crystal, space group, system, functional, remark, result
BSeS, P1̄, -, DFT (LDA), doubtful: it includes the strain energy of another functional's geometry, enthalpy of formation -0.17 eV per atom
Li3NpS4, Fmmm, -, mTASK, -, density of states within about 0.4 eV of the Fermi energy 0.239 states/eV per atom; spin polarization near EF 99.98 %; max. atomic spin moment ms 2.897 μ_B
Na₂AlH₅, P4/mmm, -, N12, -, atomic volume 11.8 Å^3/atom
Cu₂Al₃, P3̄m1, under biaxial strain of -1.6% in the (101̄0) plane, r²SCAN+D3(BJ), -, density of states within about 0.2 eV of the Fermi energy 0.214 states/eV per atom